MoBr4* + B* → MoBr3* + BBr* on Mo(110) (23.2 B/nm² precoverage) (1.12 nm² cell) was studied in RPBE//rev-vdW-DF2 (remark: the path may rise further; only an estimate, as no saddle converged), where its activation barrier from the separately adsorbed reactants equals 0.73 eV.
The band of the bend of OH bonded to Si (mixed with the rock of CH3 bonded to Si; Si-O stretch of OH bonded to Si; 2 modes per cell) at the reacting site after the step O-H* + SiMe3(NMe2) → O-SiMe3* + HNMe2 on α-cristobalite SiO2(101) surface with 4.9 single silanol groups per nm² (1.6 nm² cell) was studied in r2SCAN+rVV10 (remark: such values missed their lab check in r2SCAN+rVV10; the product may have lower forms), where its harmonic wavenumber (intensity-weighted mean) equals 894 cm-1.
A C atom (bonded to H and 2 C) of intact adsorbed acetylacetone (enol) on amorphous HfO2 surface at a coverage of 6.7 F atoms per nm² (coverage 0.84 per nm²) was studied in PBEsol ΔSCF on r2SCAN+rVV10 geometries (remark: its lab check passed, but had no case like this; one small patch, and a learned potential made the glass; the surface is metastable, as it has a lower form), where its core-level C 1s binding energy (from the vacuum level of the adsorbate-free surface, calibrated to one measured line) equals 290.98 eV.
the reaction Rh(acac)(cod)* → Rh(cod)* + acac* on Rh(211) precovered with 1.1 acac per nm² (1.78 nm² cell, acac: acetylacetonate, cod: 1,5-cyclooctadiene) was studied in optB88-vdW//rev-vdW-DF2 (remark: the same calculation in rev-vdW-DF2 missed its lab check on clean surfaces' barriers; the barrier may be far too high, as the path may not begin at the reactant's lowest pose; the clean surface was searched harder than the layer), where its energy of the transition state less that on the clean surface, both relative to the gas equals 1.18 eV.
Within ωB97M-V//ωB97X-D3(BJ), the gas-phase dissociative electron attachment e⁻ + Co(EtCp)(OH) → Co(OH)⁻ + EtCp (remark: not checked against measurements) is found to have a thermochemical threshold energy at 0 K of 2.34 eV.
the CO* → C* + O* reaction on silicon-terminated NiSi2(111) precovered with 15.6 silicon atoms per nm² (1.15 nm² cell) was studied in r2SCAN+rVV10//rev-vdW-DF2 (remark: not checked against measurements; the surface itself rearranges; an adsorbed state may be short-lived), where its reaction energy (each species adsorbed separately) equals -0.44 eV.
Within PBEsol on HSE06 geometries, a Ru dopant on an Al site in wurtzite AlN [P6_3mc] (charge +2, spin 1/2, about Cs symmetry, nucleus: N with 1 Ru at 1.89 Å and 3 Al at 1.95 to 1.97 Å, 1.89 Å from the atom with the most spin, mean of 2 alike) is found to have an isotropic ¹⁴N hyperfine coupling a of -0.28 MHz, an axial ¹⁴N hyperfine coupling b (A∥ = a + 2b) of 3.13 MHz, a quadrupole coupling eQVzz/h of ¹⁴N of 2.05 MHz and a net spin on the atom (in its Voronoi cell) of 0.050 electrons.
Within DFT (PBEsol), the band of the Si-H stretch of SiH bonded to Ge and two Si (one mode per cell) beside the reacting site before the step Si2H6(g) → Si2H5* + H* (at two bonded surface atoms (bare Si and bare Ge)) on Si(110) covered with hydrogen except at the reacting site (1.3 nm² cell) (remark: not checked against measurements; rough, from few k-points) is found to have an infrared intensity (per cell, summed over both in-plane directions) of 61 km/mol.
Within PBEsol on HSE06 geometries, a P–vacancy defect pair (P_Si–V_Si) in HfSiO4 [I4_1/amd] (charge 0, spin 1/2, about C1 symmetry, nucleus: Hf with 8 O at 1.94 to 2.39 Å, 4.29 Å from the atom with the most spin) is found to have a net spin on the atom (in its Voronoi cell) of 0.004 electrons.
Within r2SCAN+rVV10, the reaction N(g) → N(surface) on initially bare Ir(100), after adsorbing 10.2 N per nm² (1.18 nm² cell) (remark: this method missed its lab check; a rebuilt layer, which a real surface needn't reach) is found to have a mean reaction energy (from zero up to this coverage) of -4.77 eV.
Within PW6B95-D3(BJ)//ωB97X-D3(BJ), the gas-phase reaction Ru(acac)2(CO) + SiH3NHSiH3 → RuH(N(SiH3)2)(acac)2(CO) (second reactant: a molecular model of an imide bridge; surface modeled: silicon nitride; acac: acetylacetonate) (remark: not checked against measurements) is found to have an activation enthalpy at 298 K (from separated reactants, singlet path) of 116.5 kJ/mol.
gaseous Ta(CH3O)(CH3)4 was studied in ωB97X-D3(BJ), where its dipole moment equals 1.69 D.
Within PBEsol at r2SCAN's lattice, an O–P defect pair (O_C–P_Si) in 3C-SiC [F-43m] (3C polytype, charge +1, C3v symmetry) is found to have a mean distance from O to 3 Si neighbours (for the defect's O) of 1.819 Å and a mean distance from P to 3 C neighbours (for the defect's P) of 1.835 Å.
A Cl atom (in Cl5Si2; bonded to Si; one of 5 alike) of the adsorbed product of the step O-H* + Si2Cl6 → O-Si(SiCl3)Cl2* + HCl (SiCl3 = trichlorosilyl) on O-terminated TiN(111) (1 ML of O on the sites of the next N layer, with H on one third of the O atoms) (coverage 1.08 per nm²) was studied in r2SCAN ΔSCF on r2SCAN+rVV10 geometries (remark: not checked against measurements; an idealized termination; the product may have lower forms), where its initial-state part of the Cl 2p3/2 shift (relative to Cl bonded to Si in gaseous Si2Cl6, after adding the adsorbate-free surface's work function) equals -1.15 eV.
Within transition-state theory on RPBE//r2SCAN+rVV10, the etch step (*Ge)(*Si)GeCl2 + Cl(g) → (*Si)GeCl3 + *Ge• (Cl• breaking the Ge-Ge back bond; once the site has reacted with 1 Cl2) on Si0.5Ge0.5(100)-(2×1), with one Cl on each dimer atom (at a site where one Ge atom starts bonded to Cl at 2.18, Cl at 2.27, Si at 2.44, Ge at 2.53 Å, 1.22 nm² cell) (remark: r2SCAN+rVV10 missed its lab check on barriers; includes the strain of a crowded layer; one random arrangement of the alloy; semilocal DFT tends to lower or remove radicals' barriers; the saddle may be that of another motion) is found to have a log10 of the rate constant of crossing the barrier in s⁻¹ (from the adsorbed state, 25 °C) of 6.7 and a log10 of the rate constant of crossing the barrier in s⁻¹ (from the adsorbed state, 250 °C) of 9.0.
a boron adatom on tantalum (100) was studied in DFT (PBEsol) (remark: the same calculation in r2SCAN+rVV10 missed its lab check on barriers), where its hopping diffusion barrier in the easiest direction equals 2.136 eV.
A C–Cl defect pair (C_O–Cl_O) in β-Ga2O3 [C2/m] (charge 0, spin 1/2, on the O site with 3 Ga at a mean 1.91 Å and the O site with 4 Ga at a mean 2.01 Å, about Cs symmetry, nucleus: O with 4 Ga at 1.86 to 2.14 Å, 2.79 Å from the atom with the most spin, mean of 2 alike) was studied in HSE06 hybrid DFT (remark: this charge is never the stable one), where its principal ¹⁷O hyperfine value (smallest in size) equals -8.92 MHz, its principal ¹⁷O hyperfine value (middle in size) equals -9.54 MHz, its principal ¹⁷O hyperfine value (largest in size) equals -26.3 MHz and its core-polarization part of the isotropic ¹⁷O hyperfine coupling equals 4.17 MHz.
Within HSE06-D3(BJ)//r2SCAN+rVV10, the reaction Ga(PEt3)* + 3 F* → Ga vacancy + GaF3(PEt3)(g) at a top Ga atom (originally bonded to 5 F) on GaF3(01-12), fivefold site (2.01 nm² cell) (remark: not checked against measurements; a state may be metastable) is found to have a desorption energy of the etch product of 4.74 eV.
an individual iridium adatom on the surface of monolayer 1T-HfS2 was studied in transition-state theory on r2SCAN+rVV10 (remark: this method missed its lab check on barriers; a lower route may have been missed; the prefactor is assumed, and may be tenfold off), where its rate per path of hopping in the easiest direction (25 °C) equals 150000 s⁻¹, its rate per path of hopping in the easiest direction (100 °C) equals 6.5e+06 s⁻¹, its rate per path of hopping in the easiest direction (250 °C) equals 5e+08 s⁻¹ and its rate per path of hopping in the easiest direction (400 °C) equals 6e+09 s⁻¹.
Within r2SCAN meta-GGA, migration of the Nb interstitial in VN [P-6m2] is found to have a Bader charge of Nb (at the transition state) of 1.44 e, a magnetic moment of Nb (at the transition state) of 0 μB, a relaxation volume (at the transition state) of 25.5 Å³, a shortest Nb-N distance (at the transition state) of 1.91 Å and a shortest Nb-V distance (at the transition state) of 2.17 Å.
Substitutional Mg on the Ga site at a pure-edge threading dislocation (b = a) in GaN [P6_3mc] (Burgers vector 1/3⟨11-20⟩, line along [0001], glide plane (1-100), core structure: 8 ring, one defect per 10.4 Å of line) was studied in dielectric-dependent r2SCAN hybrid on r2SCAN geometries (remark: the same calculation in r2SCAN missed its lab check in Si; the clean core has a lower form, which was corrected for), where its binding energy to the dislocation (positive if they attract, charge -1) equals 1.17 eV.
Within r2SCAN with HSE06 band edges + a polaron self-interaction correction, a Ca dopant on a Mg site in MgAl2O4 spinel (in the growth that favours it most, with chemical potentials relative to the elements of -0.94 eV for Ca and -0.46 eV for Mg) (remark: not checked against measurements) is found to have a formation energy with Fermi level at valence band top (charge +1) of 0.20 eV.
the gas-phase dissociative electron attachment e⁻ + PtMe2(PMe3) → PtMe(PMe3) + CH3⁻ was studied in r2SCAN-D4//ωB97X-D3(BJ) (remark: not checked against measurements), where its thermochemical threshold energy at 0 K equals 2.61 eV.
K-substituted polar orthorhombic HfO2 with K on 6.25% of cation sites and 4.69% of the O sites vacant to compensate it (stress-free, one quasi-random Hf30K2O61 cell) was studied in r2SCAN meta-GGA (remark: not checked against measurements; the polar phase is strongly distorted), where its Hill bulk modulus equals 180 GPa and its Hill shear modulus equals 90 GPa.